First-principles data

Boltzmann equation in the hybrid HSE06 run on AgMg2AlTe4 (I-42m) finished: share of the lattice thermal conductivity that is tunnelling between modes at 300 K by the Boltzmann equation in HSE06 = 2.39 %, ratio of the best direction's lattice thermal conductivity to the worst's at 300 K by the Boltzmann equation in HSE06 = 1.06, lattice thermal conductivity in its worst direction at 300 K by the Boltzmann equation in HSE06 = 2.96 W/(m K), mean width of the phonons, as a share of their frequency, at 300 K by the Boltzmann equation in HSE06 = 1.51 %, mean lattice thermal conductivity at 300 K by the Boltzmann equation in HSE06 = 3.01 W/(m K), mean lattice thermal conductivity in HSE06 at 300 K in grains of 20 nm = 0.877 W/(m K)
r²SCAN+U with the gap of HSE06, with independent particles run on Sr2V3O9 (Cc), gap: HSE06, wavelength: 193, period: 100, width: 30, height: 200 finished: film's refractive index n at 193 nm = 2.29, film's extinction coefficient k at 193 nm = 1.10